First-principles data

With rev-vdW-DF2//r²SCAN+rVV10, we obtain for the reaction Si(OH)(OtBu)3 → Si(OtBu)3* + OH* (Si(OH)(OtBu)3 = tris(tert-butoxy)(hydroxy)silane) at a full inhibitor layer of butanethiol (bound by BuSH → C4H9S* + ½ H2; 6.1 per nm²) on bare W(110) (1.48 nm² cell) (remark: not checked against measurements; a surface atom is drawn up, over an unknown barrier; from a constrained structure, not a true saddle; its electronic state is in doubt) a transition-state level, with the zero of energy at the separated reactants of 9.57 eV, an activation barrier relative to the adsorbed state of 10.12 eV and a change in transition-state energy due to the inhibitor (inhibited − uninhibited, most favorable site on each) of 11.08 eV.
With RPBE//r²SCAN+rVV10, we obtain for the reaction C3H8ClSi* + H2O → SiMe3Cl + OH* at a full inhibitor layer of chlorotrimethylsilane (bound by SiMe3Cl → SiC3H8Cl* + ½ H2; 2.5 per nm²) on clean (0001) surface of ruthenium (lateral cell area: 1.57 nm²) (remark: r2SCAN+rVV10 missed its lab check on layers' densities and losses; a barrierless path may exist; a higher saddle may lie on the way; other bonds change too; some of the layer's molecules broke further as it was packed) a transition-state level, with the zero of energy at the separated reactants of 0.65 eV and a largest E_a from a path minimum of 0.64 eV.
Calculations on the reaction Ru(EtCp)2 → C14H17Ru* + H* (by C-H scission; Ru(EtCp)2 = bis(ethylcyclopentadienyl)ruthenium) at a full inhibitor layer of (dimethylamino)trimethylsilane (bound by SiMe3(NMe2) → SiC5H14N* + ½ H2; 2.0 per nm²), less one molecule per cell, on clean (100) surface of copper (lateral cell area: 1.01 nm²) with rev-vdW-DF2//r²SCAN+rVV10 (remark: not checked against measurements) yield a transition-state level, with the zero of energy at the separated reactants of 0.38 eV, a change in transition-state energy due to the inhibitor (inhibited − uninhibited, most favorable site on each) of 0.09 eV and a reaction energy with the products still adsorbed, referenced to the separated reactants of -0.27 eV.
Calculations on the reaction O-[C5H10F3Si]* + Ru(EtCp)2 → O-Ru(EtCp)* + [C5H10F3Si]EtCp (Ru(EtCp)2 = bis(ethylcyclopentadienyl)ruthenium) at a full inhibitor layer of (dimethylamino)dimethyl(3,3,3-trifluoropropyl)silane (bound by SiMe2(C2H4CF3)(NMe2) + H* → SiC5H10F3* + C2H7N; 2.1 per nm²), less one molecule per cell, on amorphous SiO2 surface with an OH density of 4.1 nm⁻² (lateral cell area: 1.45 nm²) with rev-vdW-DF2//r²SCAN+rVV10 (remark: not checked against measurements; a higher saddle may lie on the way; an unconfirmed saddle; one patch of a glass that a learned potential made; the slab has a lower form) yield a transition-state level, with the zero of energy at the separated reactants of 2.69 eV and an activation barrier relative to the adsorbed state of 3.73 eV.